Computed values

Calculations on tetragonal Ba6CaMg [I4/mmm] with MACE-MPA-0 (machine-learned potential) yield an elastic modulus C44 of 9.88 GPa, a ν (Hill average) of 0.283, a polycrystalline P-wave velocity of 2.327 km s⁻¹, a transverse acoustic velocity vT in polycrystalline form of 1.279 km s⁻¹ and a Debye temperature from elastic constants of 112.1 K. With PET-OMat-S (machine-learned potential), we obtain for tetragonal LaSc5Rh4 [P4/mmm] an elastic modulus C44 of 42.25 GPa, a ν (Hill average) of 0.275, a polycrystalline P-wave velocity of 4.537 km s⁻¹, a transverse acoustic velocity vT in polycrystalline form of 2.529 km s⁻¹ and a Debye temperature from elastic constants of 312.1 K. Calculations on Ca6AuAg [I4/mmm] with PET-OMAD-S (machine-learned potential) yield an elastic modulus C44 of 16.39 GPa, a ν (Hill average) of 0.271, a polycrystalline P-wave velocity of 3.530 km s⁻¹, a transverse acoustic velocity vT in polycrystalline form of 1.979 km s⁻¹ and a Debye temperature from elastic constants of 207.2 K. Calculations on Y2CuAs2 [P63/mmc] with DFT (PBEsol) yield an elastic modulus C44 of 72.73 GPa, a ν (Hill average) of 0.242, a polycrystalline P-wave velocity of 5.258 km s⁻¹, a transverse acoustic velocity vT in polycrystalline form of 3.065 km s⁻¹ and a Debye temperature from elastic constants of 371.1 K.